DFT results

formula; symmetry; functional; remark; density of states within about 0.4 eV of the Fermi energy [states/eV per atom]
orthorhombic AlB5N3P3; Amm2; r²SCAN+rVV10; doubtful; 0.134
orthorhombic Ti2CdPb; Pmmm; SCAN; -; 0.774
BaC8; Fddd; DFT-PBE; -; 0.188
orthorhombic Co2Al13Cd; Amm2; WC; -; 0.433